Compound & System & Theory & Remark & Result \\
\hline
periodic (001) heterostructure of alternating B1-phase SrO and BaO layers & 2/1 cation-layer stacking, stress-free & PBEsol & not checked against measurements & energy relative to 0.667 rock-salt SrO + 0.333 rock-salt BaO 63.2 meV per formula unit \\
transition state of the gas-phase ligand exchange Ta((CH3)3CN)(N(CH3)2)3 + AlH3 → TaH((CH3)3CN)(N(CH3)2)2 + AlH2(N(CH3)2) & reaction step 2 of 2 on the singlet potential energy surface & ωB97X-D3(BJ) & - & d(Al–N) for the bond formed by the reaction 1.93 Å; MBO(Al–N) for the bond formed during the reaction 0.69 \\